DFT results

formula  system  functional  remark  result
Si0.5Ge0.5(100)-(2×1) surface with one H on each dimer atom, after F has replaced 0.8 H per nm²  cell area 1.23 nm²  r²SCAN+rVV10  one random arrangement of the alloy  initial-state mean Bader charge of the surface silicon atoms that go on to bond 1 added F 0.96 e; ⟨q_Bader⟩ after modification, surface Si coordinated by 1 added F 1.13 e; average initial length of the Si–Ge back bonds left unbroken by the modification, for surface Si atoms that bond to 1 added F 2.407 Å; mean bond distance from surface Si carrying 1 added F to its back-bonded Ge neighbors, intact bonds, after modification 2.407 Å
initially clean ZrN(100) after adsorption of 2.4 O atoms per nm²  cell area 0.84 nm²  r²SCAN+rVV10  a rebuilt layer, which a real surface needn't reach  initial-state mean Bader charge of the surface zirconium atoms that go on to bond 1 added O 1.99 e; ⟨q_Bader⟩ after modification, surface Zr coordinated by 1 added O 2.26 e; average initial length of the Zr–N back bonds left unbroken by the modification, for surface Zr atoms that bond to 1 added O 2.268 Å; mean bond distance from surface Zr carrying 1 added O to its back-bonded N neighbors, intact bonds, after modification 2.323 Å
tetragonal SrTiO3(001) with TiO2 termination, initially bare, after uptake of 2.5 HF/nm²  cell area 1.21 nm²  r²SCAN+rVV10  a rebuilt layer, which a real surface needn't reach  initial-state mean Bader charge of the surface titanium atoms that go on to bond 2 added F 2.29 e; ⟨q_Bader⟩ after modification, surface Ti coordinated by 2 added F 2.36 e; average initial length of the Ti–O back bonds left unbroken by the modification, for surface Ti atoms that bond to 2 added F 1.926 Å; mean bond distance from surface Ti carrying 2 added F to its back-bonded O neighbors, intact bonds, after modification 1.934 Å